When the initially bare amorphous HfO$_2$ surface at an adsorbed HBr coverage of 5.0 nm⁻² (1.20 nm² surface cell) is calculated with r2SCAN+rVV10 (remark: a rebuilt layer, which a real surface needn't reach; one patch of a glass that a learned potential made), the pre-modification mean Bader charge of surface Hf that becomes bonded to 1 added Br is 2.66 e.

When initially bare Cu2O(111), after adsorbing 9.7 HCl per nm² (1.24 nm² cell) is calculated with r2SCAN+rVV10 (remark: a rebuilt layer, which a real surface needn't reach), the mean net Bader charge before modification, lifted surface O atoms bonded to 2 added H atoms is -1.08 e and the mean Bader charge of lifted surface O bonded to 2 H from the added atoms, after modification is -1.20 e.

We ran r2SCAN+rVV10 on a fluorinated hexagonal La$_2$O$_3$(0001) model with F, restructured, after 2.5 O per nm² were each replaced by 2 F (1.20 nm² surface cell) (remark: a rebuilt layer, which a real surface needn't reach) and found that its pre-modification mean Bader charge of surface La that becomes bonded to 1 added F is 2.21 e, its average Bader charge on surface La atoms with 1 added F, after surface modification is 2.23 e, its average length of intact back bonds to F and O before modification, for surface La that bonds to 1 added F is 2.457 Å and its modified-surface average length of uncleaved back bonds to fluorine and oxygen, for surface lanthanum bound to 1 of the introduced fluorine atoms is 2.420 Å.

We ran r2SCAN+rVV10 on anatase TiO$_2$(001), initially without adsorbates, modified by swapping 7.0 O per square nanometre for 2 F apiece (1.28 nm² surface cell) (remark: the starting surface has a lower form) and found that its pre-modification mean Bader charge of surface Ti that becomes bonded to 1 added F is 2.37 e, its average Bader charge on surface Ti atoms with 1 added F, after surface modification is 2.37 e, its average backbond length to O before the modification for surface Ti bound to 1 of the added F (intact backbonds only) is 1.949 Å and its mean d(Ti–O) of intact back bonds, post-modification, surface Ti with 1 added F is 1.920 Å.

We ran r2SCAN+rVV10 on initially bare (110)-oriented GaAs after a surface uptake of 8.9 × 10¹⁴ HBr/cm² (1.35 nm² surface cell) (remark: a rebuilt layer, which a real surface needn't reach) and found that its mean net Bader charge before modification, lifted surface As atoms bonded to 3 added H atoms is -0.63 e and its mean Bader charge of lifted surface As bonded to 3 H from the added atoms, after modification is 0.72 e.

We ran r2SCAN+rVV10 on partially F-exchanged GaN(10$\bar{1}$0) (2.0 NH$_2$ per nm² replaced by F), originally with one NH$_2$ on each top Ga and one H on each top N (0.99 nm² surface cell) and found that its pre-modification mean Bader charge of surface Ga that becomes bonded to 1 added F is 1.69 e, its average Bader charge on surface Ga atoms with 1 added F, after surface modification is 1.78 e, its average backbond length to N before the modification for surface Ga bound to 1 of the added F (intact backbonds only) is 1.954 Å and its mean d(Ga–N) of intact back bonds, post-modification, surface Ga with 1 added F is 1.926 Å.

When Ge(100)(2×1)-Cl (one Cl atop each dimer atom) with 6.3 F per nm² substituted for Cl (1.28 nm² surface cell) is calculated with r2SCAN+rVV10, the pre-modification mean Bader charge of surface Ge that becomes bonded to 1 added F is 0.52 e, the average Bader charge on surface Ge atoms with 1 added F, after surface modification is 0.72 e, the mean interatomic distance, prior to modification, along the Ge–Ge back bonds that stay intact, for surface Ge binding 1 added F is 2.473 Å and the mean d(Ge–Ge) of intact back bonds, post-modification, surface Ge with 1 added F is 2.470 Å.

We ran r2SCAN+rVV10 on diamond(100)-(2×1), with one H on each dimer atom, after adsorbing 15.8 O per nm² (1.01 nm² surface cell) and found that its pre-modification mean Bader charge of surface C that becomes bonded to 1 added O is 0.01 e, its average Bader charge on surface C atoms with 1 added O, after surface modification is 0.56 e, its mean interatomic distance, prior to modification, along the C–C back bonds that stay intact, for surface C binding 1 added O is 1.566 Å and its mean d(C–C) of intact back bonds, post-modification, surface C with 1 added O is 1.570 Å.